First-principles data

Task: estimate the HSE06 on r2SCAN+rVV10 geometries result for Lu-doped zinc-blende Al0.67Sc0.33N (4.17% of cations replaced) (zero pressure, one Al30Sc16Lu2N48 SQS) (remark: not checked against measurements).
Answer: VBO vs. wurtzite phase, anion-site alignment -0.10 eV and conduction band minimum relative to that of the wurtzite phase, anion-aligned -0.72 eV

Task: estimate the HSE06 on r2SCAN+rVV10 geometries result for hexagonal Al0.67Sc0.33N (layered, basal planes fixed flat) with site occupancies of 4.17% Ca (cation) and 4.17% O (anion) (zero pressure, one Al30Sc16Ca2N46O2 SQS) (remark: not checked against measurements).
Answer: VBO vs. wurtzite phase, anion-site alignment 0.93 eV and conduction band minimum relative to that of the wurtzite phase, anion-aligned -0.43 eV

Q: What does HSE06 on r2SCAN+rVV10 geometries give for Yb-doped zinc-blende GaN (8.33% of cations replaced) (zero pressure, one Ga44Yb4N48 SQS) (remark: not checked against measurements; 4f levels left out)?
A: The VBO vs. wurtzite phase, anion-site alignment is -0.02 eV and the conduction band minimum relative to that of the wurtzite phase, anion-aligned is -0.16 eV.

Q: What does HSE06 on r2SCAN+rVV10 geometries give for In-doped zinc-blende AlN (16.7% of cations replaced) (zero pressure, one Al40In8N48 SQS) (remark: not checked against measurements)?
A: The VBO vs. wurtzite phase, anion-site alignment is -0.51 eV and the conduction band minimum relative to that of the wurtzite phase, anion-aligned is -0.07 eV.

Task: estimate the HSE06 on r2SCAN+rVV10 geometries result for La-doped zinc-blende AlN (16.7% of cations replaced) (zero pressure, one Al40La8N48 SQS) (remark: not checked against measurements).
Answer: VBO vs. wurtzite phase, anion-site alignment 0.07 eV and conduction band minimum relative to that of the wurtzite phase, anion-aligned -0.12 eV

Task: estimate the HSE06 on r2SCAN+rVV10 geometries result for layered-hexagonal Ga0.75Sc0.25N (constrained flat) with O at a 12.5% anion-site fraction and cation vacancies at a 4.17% cation-site fraction for charge balance (zero pressure, one Ga34Sc12N42O6 SQS) (remark: not checked against measurements).
Answer: VBO vs. wurtzite phase, anion-site alignment 0.39 eV and conduction band minimum relative to that of the wurtzite phase, anion-aligned -0.02 eV

Q: What does HSE06 on r2SCAN+rVV10 geometries give for zinc blende AlN co-doped with 12.5% Zn and 12.5% Si on the cation sites (zero pressure, one Al36Zn6Si6N48 SQS) (remark: not checked against measurements)?
A: The VBO vs. wurtzite phase, anion-site alignment is -0.20 eV and the conduction band minimum relative to that of the wurtzite phase, anion-aligned is -0.75 eV.

Q: What does HSE06 on r2SCAN+rVV10 geometries give for zinc blende GaN co-doped with 16.7% Mg and 8.33% Nb on the cation sites (zero pressure, one Ga36Mg8Nb4N48 SQS) (remark: not checked against measurements)?
A: The VBO vs. wurtzite phase, anion-site alignment is 0.44 eV and the conduction band minimum relative to that of the wurtzite phase, anion-aligned is -0.53 eV.

Q: What does HSE06 on r2SCAN+rVV10 geometries give for rock-salt AlN co-doped with 12.5 at.% Ca and 12.5 at.% Si (cation basis) (zero pressure, one Al36Ca6Si6N48 SQS) (remark: not checked against measurements)?
A: The VBO vs. wurtzite phase, anion-site alignment is 0.46 eV and the conduction band minimum relative to that of the wurtzite phase, anion-aligned is 0.56 eV.

Q: What does HSE06 on r2SCAN+rVV10 geometries give for rock salt GaN with Lu on 25% of the cation sites (stress-free, one quasi-random Ga36Lu12N48 cell) (remark: not checked against measurements)?
A: The VBO vs. wurtzite phase, anion-site alignment is 0.56 eV and the conduction band minimum relative to that of the wurtzite phase, anion-aligned is -0.18 eV.

Task: estimate the HSE06 on r2SCAN+rVV10 geometries result for zirconium-doped, cation-deficient Al0.75Sc0.25N, hexagonal BN-like polymorph with planarity enforced, 12.5% dopant and 4.17% compensating vacancies on cation sites (zero pressure, one Al28Sc12Zr6N48 SQS) (remark: not checked against measurements).
Answer: VBO vs. wurtzite phase, anion-site alignment 0.59 eV and conduction band minimum relative to that of the wurtzite phase, anion-aligned -0.26 eV

Task: estimate the HSE06 on r2SCAN+rVV10 geometries result for layered hexagonal Al0.75Sc0.25N (layers constrained to be planar) doped with 6.25% Mg on the cation sublattice and charge-compensated by 2.08% vacancies on the N sublattice (zero pressure, one Al33Sc12Mg3N47 SQS) (remark: not checked against measurements).
Answer: VBO vs. wurtzite phase, anion-site alignment 0.99 eV and conduction band minimum relative to that of the wurtzite phase, anion-aligned 0.10 eV

Q: What does HSE06 on r2SCAN+rVV10 geometries give for Yb-doped rocksalt AlN with 25% of the cation sites substituted (zero pressure, one Al36Yb12N48 SQS) (remark: not checked against measurements; 4f levels left out)?
A: The VBO vs. wurtzite phase, anion-site alignment is 0.89 eV and the conduction band minimum relative to that of the wurtzite phase, anion-aligned is -0.46 eV.

Task: estimate the HSE06 on r2SCAN+rVV10 geometries result for Lu-doped rocksalt Al0.67Sc0.33N with 8.33% of the cation sites substituted (zero pressure, one Al28Sc16Lu4N48 SQS) (remark: not checked against measurements).
Answer: VBO vs. wurtzite phase, anion-site alignment 1.18 eV and conduction band minimum relative to that of the wurtzite phase, anion-aligned -1.16 eV

Task: estimate the HSE06 on r2SCAN+rVV10 geometries result for In-doped rocksalt Al0.67Sc0.33N with 12.5% of the cation sites substituted (zero pressure, one Al26Sc16In6N48 SQS) (remark: not checked against measurements).
Answer: VBO vs. wurtzite phase, anion-site alignment 0.90 eV and conduction band minimum relative to that of the wurtzite phase, anion-aligned -0.44 eV

Task: estimate the HSE06 on r2SCAN+rVV10 geometries result for Sb-doped rocksalt GaN with 8.33% of the cation sites substituted (zero pressure, one Ga44Sb4N48 SQS) (remark: not checked against measurements).
Answer: VBO vs. wurtzite phase, anion-site alignment 0.29 eV and conduction band minimum relative to that of the wurtzite phase, anion-aligned -0.85 eV

Task: estimate the HSE06 on r2SCAN+rVV10 geometries result for Y-doped rocksalt GaN with 8.33% of the cation sites substituted (zero pressure, one Ga44Y4N48 SQS) (remark: not checked against measurements).
Answer: VBO vs. wurtzite phase, anion-site alignment 0.36 eV and conduction band minimum relative to that of the wurtzite phase, anion-aligned -0.99 eV

Task: estimate the HSE06 on r2SCAN+rVV10 geometries result for zinc blende ZnO with uncompensated vacancies on 2.08% of the O sites (stress-free, Zn48O47 cell) (remark: not checked against measurements).
Answer: VBO vs. wurtzite phase, anion-site alignment -0.04 eV and conduction band minimum relative to that of the wurtzite phase, anion-aligned -0.11 eV

Q: What does HSE06 on r2SCAN+rVV10 geometries give for La-doped zinc-blende AlN (25% of cations replaced) (zero pressure, one Al36La12N48 SQS) (remark: not checked against measurements)?
A: The VBO vs. wurtzite phase, anion-site alignment is 0.02 eV and the conduction band minimum relative to that of the wurtzite phase, anion-aligned is -0.05 eV.

Q: What does HSE06 on r2SCAN+rVV10 geometries give for rs-AlN with 18.8% Si and 6.25% charge-compensating vacancies on the cation sites (zero pressure, one Al36Si9N48 SQS) (remark: not checked against measurements)?
A: The VBO vs. wurtzite phase, anion-site alignment is -0.22 eV and the conduction band minimum relative to that of the wurtzite phase, anion-aligned is 0.26 eV.

Q: What does HSE06 on r2SCAN+rVV10 geometries give for Mg-doped zinc-blende ZnO (50% of cations replaced) (zero pressure, one Zn24Mg24O48 SQS) (remark: not checked against measurements)?
A: The VBO vs. wurtzite phase, anion-site alignment is -0.11 eV and the conduction band minimum relative to that of the wurtzite phase, anion-aligned is -0.07 eV.

Q: What does HSE06 on r2SCAN+rVV10 geometries give for Y-doped zinc-blende Al0.83Sc0.17N (4.17% of cations replaced) (zero pressure, one Al38Sc8Y2N48 SQS) (remark: not checked against measurements)?
A: The VBO vs. wurtzite phase, anion-site alignment is 0.02 eV and the conduction band minimum relative to that of the wurtzite phase, anion-aligned is -0.95 eV.

Task: estimate the HSE06 on r2SCAN+rVV10 geometries result for layered hexagonal phase of Al0.83Sc0.17N with a gadolinium cation fraction of 12.5%, constrained to stay flat (zero pressure, one Al34Sc8Gd6N48 SQS) (remark: not checked against measurements; 4f levels left out).
Answer: VBO vs. wurtzite phase, anion-site alignment 1.12 eV and conduction band minimum relative to that of the wurtzite phase, anion-aligned -0.50 eV

Q: What does HSE06 on r2SCAN+rVV10 geometries give for layered hexagonal GaN co-doped with 25 cat% Ca and 25 cat% Zr, held flat (zero pressure, one Ga24Ca12Zr12N48 SQS) (remark: not checked against measurements)?
A: The VBO vs. wurtzite phase, anion-site alignment is 0.20 eV and the conduction band minimum relative to that of the wurtzite phase, anion-aligned is -0.18 eV.

Task: estimate the HSE06 on r2SCAN+rVV10 geometries result for layered hexagonal GaN co-doped with 4.17 cat% Mg and 2.08 cat% Nb, held flat (zero pressure, one Ga45Mg2NbN48 SQS) (remark: not checked against measurements).
Answer: VBO vs. wurtzite phase, anion-site alignment 0.52 eV and conduction band minimum relative to that of the wurtzite phase, anion-aligned 0.00 eV

Q: What does HSE06 on r2SCAN+rVV10 geometries give for B-doped rocksalt Al0.67Sc0.33N with 12.5% of the cation sites substituted (zero pressure, one Al26Sc16B6N48 SQS) (remark: not checked against measurements)?
A: The VBO vs. wurtzite phase, anion-site alignment is 0.30 eV and the conduction band minimum relative to that of the wurtzite phase, anion-aligned is -0.19 eV.

Q: What does HSE06 on r2SCAN+rVV10 geometries give for Gd-doped zinc-blende Al0.67Sc0.33N (12.5% of cations replaced) (zero pressure, one Al26Sc16Gd6N48 SQS) (remark: not checked against measurements; 4f levels left out)?
A: The VBO vs. wurtzite phase, anion-site alignment is -0.02 eV and the conduction band minimum relative to that of the wurtzite phase, anion-aligned is -0.63 eV.

Task: estimate the HSE06 on r2SCAN+rVV10 geometries result for AlN constrained to the flat-layered hexagonal structure with Sc (25% of total cations) segregated to every second cation layer along [0001] (supercell of Al36Sc12N48, σij = 0 for all components) (remark: not checked against measurements).
Answer: VBO vs. wurtzite phase, anion-site alignment 1.35 eV and conduction band minimum relative to that of the wurtzite phase, anion-aligned 0.03 eV